Relaxed structures from a DFT study of the reaction O-VO(OiPr)2* → O-VHO(OiPr)* + Me2C=O (β-hydride elimination; following O-H* + VO(OiPr)3 → O-VO(OiPr)2* + iPrOH; the grafted V is bonded to one O of the surface) on α-cristobalite SiO2(101) with 4.9 single silanols per nm²

They can include metastable forms and reference structures, such as a clean host or a free molecule. Learned potentials proposed many of the starting structures, and made any amorphous part.

A slab (C3H23O66Si32V), relaxed in r2SCAN+rVV10 with the first 40 atoms held:
125
Lattice="12.8567 0 0 -2.0524 12.6918 0 0 0 27.5" pbc="T T F"
H 7.08 2.814 6
H 3.353 5.987 6
H -0.375 9.16 6
H 8.755 12.333 6
H 1.73 0.184 6.474
H 10.859 3.357 6.474
H 7.132 6.53 6.474
H 3.405 9.703 6.474
O 5.86 1.102 7.332
O 2.133 4.275 7.332
O 11.262 7.448 7.332
O 7.535 10.621 7.332
Si 6.589 2.542 7.355
Si 2.862 5.715 7.355
Si -0.866 8.888 7.355
Si 8.264 12.061 7.355
Si 2.254 0.295 7.843
O 9.267 0.518 7.773
Si 11.383 3.467 7.843
O 5.539 3.691 7.773
Si 7.656 6.64 7.843
O 1.812 6.864 7.773
Si 3.929 9.813 7.843
O 10.941 10.037 7.773
O 0 2.816 7.898
O 9.129 5.989 7.898
O 5.402 9.162 7.898
O 1.675 12.335 7.898
Si 5.232 0.017 8.345
O 2.383 1.84 8.29
Si 1.505 3.19 8.345
O 11.512 5.013 8.29
Si 10.634 6.363 8.345
O 7.785 8.186 8.29
Si 6.907 9.536 8.345
O 4.058 11.358 8.29
O 7.806 2.577 8.414
O 4.078 5.75 8.414
O 0.351 8.923 8.414
O 9.481 12.096 8.414
Si 9.107 1.719 8.852
O 10.407 2.677 8.863
Si 5.379 4.893 8.853
O 6.681 5.849 8.863
Si 1.65 8.064 8.853
O 2.952 9.021 8.864
Si 10.778 11.238 8.851
O -0.774 12.19 8.865
O 5.228 0.648 9.834
O 1.525 3.835 9.82
O 10.657 7.003 9.824
O 6.932 10.183 9.82
O 1.459 7.484 10.349
O 10.56 10.661 10.343
O 8.93 1.142 10.351
O 5.203 4.326 10.357
O 0.096 2.151 11.238
O 9.206 5.338 11.245
O 5.471 8.515 11.219
Si 4.591 0.423 11.299
Si 0.858 3.58 11.261
Si 9.988 6.757 11.266
Si 6.259 9.93 11.258
O 1.745 11.7 11.296
O -0.175 4.777 11.594
O 8.968 7.961 11.6
O 5.238 11.132 11.597
O 3.589 1.636 11.664
Si 9.412 1.352 11.884
Si 5.678 4.548 11.891
Si 1.936 7.684 11.885
Si 11.056 10.851 11.872
O 10.885 0.747 12.136
O 3.413 7.084 12.121
O -0.334 10.209 12.061
O 7.143 3.928 12.156
O 9.52 2.918 12.261
O 5.801 6.114 12.264
O 2.046 9.25 12.265
O -1.657 12.413 12.258
O 5.775 0.434 12.4
Si 12.436 1.109 12.377
O 2.019 3.621 12.382
Si 8.694 4.297 12.385
O 11.15 6.777 12.392
Si 4.953 7.484 12.366
O 7.418 9.946 12.386
Si 1.196 10.614 12.367
Si -0.391 5.903 12.742
Si 8.736 9.083 12.748
Si 5.041 12.254 12.75
O 8.361 0.566 12.827
Si 3.345 2.788 12.785
O 4.622 3.781 12.845
O 0.889 6.887 12.828
O 10.01 10.076 12.834
O -0.184 1.789 13.839
O 5.157 8.194 13.818
O 1.366 11.266 13.841
O 8.93 4.972 13.851
H 0.719 1.748 14.183
O 2.977 2.168 14.233
H 9.843 4.945 14.172
O -0.75 5.185 14.159
H 6.054 8.167 14.179
O 8.382 8.365 14.165
O 4.787 11.558 14.194
H -0.337 4.335 14.347
H 8.768 7.5 14.338
H 4.878 10.601 14.276
H 3.632 1.658 14.746
H 5.872 2.733 14.935
H 7.128 1.478 14.998
V 2.017 11.628 15.447
C 6.482 2.118 15.598
O 4.648 0.566 15.744
O 2.834 10.483 16.146
H 7.116 2.783 16.187
H 0.683 11.624 16.369
C 5.624 1.286 16.532
H 4.945 12.344 16.765
H 5.02 1.949 17.163
C 6.426 0.338 17.392
H 7.121 0.91 18.009
H 3.728 12.446 18.049

A slab (C3H23O66Si32V), relaxed in r2SCAN+rVV10 with the first 40 atoms held:
125
Lattice="12.8567 0 0 -2.0524 12.6918 0 0 0 27.5" pbc="T T F"
H 7.08 2.814 6
H 3.353 5.987 6
H -0.375 9.16 6
H 8.755 12.333 6
H 1.73 0.184 6.474
H 10.859 3.357 6.474
H 7.132 6.53 6.474
H 3.405 9.703 6.474
O 5.86 1.102 7.332
O 2.133 4.275 7.332
O 11.262 7.448 7.332
O 7.535 10.621 7.332
Si 6.589 2.542 7.355
Si 2.862 5.715 7.355
Si -0.866 8.888 7.355
Si 8.264 12.061 7.355
Si 2.254 0.295 7.843
O 9.267 0.518 7.773
Si 11.383 3.467 7.843
O 5.539 3.691 7.773
Si 7.656 6.64 7.843
O 1.812 6.864 7.773
Si 3.929 9.813 7.843
O 10.941 10.037 7.773
O 0 2.816 7.898
O 9.129 5.989 7.898
O 5.402 9.162 7.898
O 1.675 12.335 7.898
Si 5.232 0.017 8.345
O 2.383 1.84 8.29
Si 1.505 3.19 8.345
O 11.512 5.013 8.29
Si 10.634 6.363 8.345
O 7.785 8.186 8.29
Si 6.907 9.536 8.345
O 4.058 11.358 8.29
O 7.806 2.577 8.414
O 4.078 5.75 8.414
O 0.351 8.923 8.414
O 9.481 12.096 8.414
Si 9.107 1.719 8.852
O 10.407 2.677 8.863
Si 5.379 4.893 8.854
O 6.681 5.848 8.863
Si 1.65 8.065 8.853
O 2.952 9.021 8.864
Si 10.777 11.237 8.85
O -0.774 12.189 8.865
O 5.23 0.64 9.837
O 1.524 3.836 9.819
O 10.659 7.007 9.822
O 6.939 10.181 9.82
O 10.552 10.661 10.342
O 8.93 1.145 10.352
O 5.2 4.329 10.359
O 1.458 7.491 10.352
O 0.099 2.15 11.24
O 9.208 5.341 11.237
O 5.469 8.519 11.217
Si 4.593 0.419 11.303
Si 0.859 3.58 11.261
Si 9.989 6.76 11.263
Si 6.261 9.931 11.255
O 1.741 11.7 11.309
O -0.175 4.776 11.596
O 8.967 7.962 11.598
O 5.245 11.141 11.583
O 3.597 1.639 11.661
Si 9.411 1.358 11.885
Si 5.678 4.551 11.893
Si 1.932 7.688 11.889
Si 11.049 10.85 11.87
O 10.883 0.751 12.137
O 3.411 7.089 12.122
O -0.342 10.204 12.053
O 7.146 3.934 12.152
O 9.522 2.924 12.26
O 5.797 6.118 12.267
O 2.039 9.252 12.281
O -1.661 12.41 12.258
O 5.775 0.425 12.408
Si 12.435 1.109 12.378
O 2.023 3.624 12.378
Si 8.696 4.304 12.379
O 11.149 6.778 12.39
Si 4.951 7.489 12.365
O 7.415 9.945 12.387
Si 1.183 10.614 12.375
Si -0.393 5.903 12.742
Si 8.733 9.081 12.748
Si 5.05 12.251 12.747
O 8.357 0.579 12.831
Si 3.348 2.789 12.781
O 0.888 6.886 12.83
O 10.006 10.076 12.835
O 4.628 3.779 12.851
O -0.185 1.787 13.841
O 8.932 4.984 13.843
O 5.153 8.203 13.817
O 1.324 11.263 13.854
H 0.717 1.74 14.188
O 2.977 2.162 14.225
H 9.844 4.955 14.167
O -0.755 5.186 14.159
H 6.049 8.18 14.178
O 8.381 8.358 14.163
H 4.863 10.572 14.24
O 4.823 11.535 14.184
H -0.344 4.335 14.348
H 8.753 7.484 14.323
H 3.65 1.666 14.728
H 6.643 1.249 15.266
V 2.005 11.659 15.438
O 4.762 0.563 15.607
H 5.152 3.179 15.684
C 5.951 1.211 16.114
O 2.819 10.504 16.124
H 0.707 11.739 16.41
C 5.567 2.62 16.523
H 6.454 3.147 16.875
H 4.759 12.09 16.897
C 6.557 0.401 17.236
H 4.833 2.596 17.33
H 7.466 0.89 17.587
H 5.858 0.327 18.072

A slab (C3H23O66Si32V), relaxed in r2SCAN+rVV10 with the first 40 atoms held:
125
Lattice="12.8567 0 0 -2.0524 12.6918 0 0 0 27.5" pbc="T T F"
H 7.08 2.814 6
H 3.353 5.987 6
H -0.375 9.16 6
H 8.755 12.333 6
H 1.73 0.184 6.474
H 10.859 3.357 6.474
H 7.132 6.53 6.474
H 3.405 9.703 6.474
O 5.86 1.102 7.332
O 2.133 4.275 7.332
O 11.262 7.448 7.332
O 7.535 10.621 7.332
Si 6.589 2.542 7.355
Si 2.862 5.715 7.355
Si -0.866 8.888 7.355
Si 8.264 12.061 7.355
Si 2.254 0.294 7.843
O 9.266 0.518 7.774
Si 11.383 3.467 7.843
O 5.539 3.691 7.774
Si 7.656 6.64 7.843
O 1.812 6.864 7.774
Si 3.929 9.813 7.843
O 10.942 10.037 7.774
O 0 2.816 7.898
O 9.129 5.989 7.898
O 5.402 9.162 7.898
O 1.675 12.335 7.898
Si 5.232 0.017 8.345
O 2.383 1.84 8.29
Si 1.505 3.19 8.345
O 11.512 5.013 8.29
Si 10.634 6.363 8.345
O 7.785 8.186 8.29
Si 6.907 9.536 8.345
O 4.058 11.358 8.29
O 7.806 2.577 8.414
O 4.078 5.75 8.414
O 0.351 8.923 8.414
O 9.48 12.096 8.414
Si 9.107 1.719 8.852
O 10.407 2.677 8.864
Si 5.379 4.893 8.854
O 6.681 5.849 8.863
Si 1.65 8.065 8.853
O 2.952 9.021 8.864
Si 10.776 11.238 8.85
O -0.774 12.189 8.866
O 5.228 0.641 9.838
O 1.527 3.834 9.821
O 10.659 7.006 9.823
O 6.936 10.184 9.819
O 10.548 10.661 10.34
O 8.932 1.142 10.351
O 5.205 4.327 10.358
O 1.46 7.488 10.351
O 0.102 2.147 11.24
O 9.208 5.341 11.241
O 5.472 8.52 11.219
Si 4.596 0.42 11.306
Si 0.862 3.577 11.263
Si 9.991 6.759 11.264
Si 6.263 9.933 11.258
O 1.745 11.7 11.315
O -0.172 4.773 11.598
O 8.971 7.962 11.601
O 5.247 11.139 11.594
O 3.6 1.638 11.671
Si 9.417 1.356 11.883
Si 5.683 4.552 11.89
Si 1.937 7.685 11.887
Si 11.052 10.847 11.867
O -0.339 10.197 12.039
O 10.888 0.746 12.134
O 3.416 7.086 12.12
O 7.148 3.93 12.154
O 9.528 2.923 12.254
O 5.806 6.119 12.26
O 2.044 9.249 12.277
O -1.654 12.406 12.256
O 5.782 0.427 12.407
Si 12.44 1.104 12.377
O 2.023 3.618 12.384
Si 8.699 4.3 12.381
O 11.153 6.776 12.39
Si 4.956 7.487 12.364
O 7.421 9.947 12.386
Si 1.183 10.608 12.371
Si -0.389 5.901 12.742
Si 8.737 9.082 12.75
O 8.363 0.58 12.83
Si 3.353 2.792 12.788
O 4.627 3.789 12.846
O 0.893 6.884 12.829
O 10.012 10.074 12.836
Si 5.055 12.255 12.754
O -0.183 1.778 13.841
O 8.936 4.972 13.848
O 5.156 8.195 13.818
O 1.308 11.248 13.856
H 0.719 1.737 14.187
O 2.99 2.173 14.238
H 9.85 4.948 14.166
O -0.752 5.188 14.162
H 6.054 8.176 14.178
O 8.38 8.364 14.166
O 4.83 11.554 14.198
H 8.763 7.498 14.339
H 4.863 10.593 14.27
H -0.331 4.345 14.359
H 6.507 2.045 14.518
H 3.66 1.683 14.75
V 1.958 11.622 15.457
C 6.319 2.282 15.566
H 5.568 3.073 15.614
O 4.684 0.531 15.676
H 7.245 2.665 15.998
O 2.831 10.502 16.126
H 6.62 0.272 16.278
C 5.864 1.059 16.335
H 0.661 11.639 16.436
C 5.507 1.353 17.777
H 4.713 2.1 17.829
H 5.174 0.447 18.285
H 6.383 1.741 18.3

A slab (C3H23O66Si32V), relaxed in r2SCAN+rVV10 with the first 40 atoms held:
125
Lattice="12.8567 0 0 -2.0524 12.6918 0 0 0 27.5" pbc="T T F"
H 7.08 2.814 6
H 3.353 5.987 6
H -0.375 9.16 6
H 8.755 12.333 6
H 1.73 0.184 6.474
H 10.859 3.357 6.474
H 7.132 6.53 6.474
H 3.405 9.703 6.474
O 5.86 1.102 7.332
O 2.133 4.275 7.332
O 11.262 7.448 7.332
O 7.535 10.621 7.332
Si 6.589 2.542 7.355
Si 2.862 5.715 7.355
Si -0.866 8.888 7.355
Si 8.264 12.061 7.355
Si 2.254 0.294 7.843
O 9.266 0.518 7.774
Si 11.383 3.467 7.843
O 5.539 3.691 7.774
Si 7.656 6.64 7.843
O 1.812 6.864 7.774
Si 3.929 9.813 7.843
O 10.942 10.037 7.774
O 0 2.816 7.898
O 9.129 5.989 7.898
O 5.402 9.162 7.898
O 1.675 12.335 7.898
Si 5.232 0.017 8.345
O 2.383 1.84 8.29
Si 1.505 3.19 8.345
O 11.512 5.013 8.29
Si 10.634 6.363 8.345
O 7.785 8.186 8.29
Si 6.907 9.536 8.345
O 4.058 11.358 8.29
O 7.806 2.577 8.414
O 4.078 5.75 8.414
O 0.351 8.923 8.414
O 9.48 12.096 8.414
Si 1.646 8.061 8.846
Si 10.776 11.239 8.843
Si 9.11 1.72 8.854
O 10.409 2.678 8.862
Si 5.378 4.893 8.855
O 6.68 5.849 8.862
O 2.949 9.02 8.867
O -0.772 12.188 8.868
O 5.229 0.629 9.841
O 1.54 3.844 9.817
O 10.683 7.025 9.812
O 6.914 10.161 9.839
O 1.422 7.444 10.32
O 10.534 10.664 10.331
O 8.965 1.152 10.36
O 5.209 4.318 10.355
O 9.257 5.336 11.202
Si 4.648 0.431 11.332
O 0.197 2.12 11.252
Si 0.913 3.573 11.271
Si 10.032 6.755 11.256
O 5.501 8.545 11.343
Si 6.311 9.944 11.321
O 1.82 11.7 11.409
O -0.15 4.734 11.63
O 9.007 7.946 11.615
O 3.626 1.629 11.689
O 5.337 11.169 11.708
Si 1.969 7.612 11.832
Si 11.102 10.825 11.831
Si 9.486 1.377 11.88
Si 5.727 4.542 11.877
O -0.287 10.157 11.918
O 3.437 6.972 11.975
O 10.959 0.754 12.116
O 7.2 3.917 12.091
O 9.606 2.946 12.245
O 5.849 6.106 12.247
O 2.107 9.182 12.193
Si 8.741 4.304 12.346
Si 1.229 10.518 12.329
O -1.583 12.375 12.257
O 5.857 0.494 12.397
Si 12.514 1.081 12.375
O 2.086 3.641 12.378
O 11.199 6.766 12.375
Si 4.933 7.435 12.381
O 7.506 9.931 12.414
Si 3.405 2.801 12.792
Si -0.357 5.886 12.751
O 0.939 6.852 12.823
Si 8.821 9.062 12.774
O 10.095 10.063 12.839
Si 5.117 12.329 12.818
O 8.45 0.626 12.857
O 4.695 3.768 12.853
O 8.938 5.014 13.802
O -0.108 1.72 13.856
O 4.896 7.996 13.894
O 1.262 10.957 13.898
H 0.81 1.756 14.166
O 3.013 2.193 14.243
H 9.835 4.979 14.164
O -0.729 5.215 14.188
O 8.61 8.359 14.22
H 5.608 8.54 14.238
H 8.637 7.396 14.251
O 4.884 11.648 14.264
H -0.27 4.408 14.438
H 3.669 1.704 14.766
H -1.882 11.983 14.949
H 4.275 12.097 14.865
H -0.836 9.738 15.17
V 1.324 11.718 15.459
O 4.471 0.19 15.561
H 10.396 9.716 15.835
C -1.531 11.647 15.93
C -1.463 10.134 15.973
O -0.203 12.223 16.087
H 1.857 10.613 16.523
H -1.068 9.799 16.934
H 9.429 11.895 16.886
H 12.514 0.639 16.958
C 10.455 12.243 17.014
H 10.809 11.934 17.998
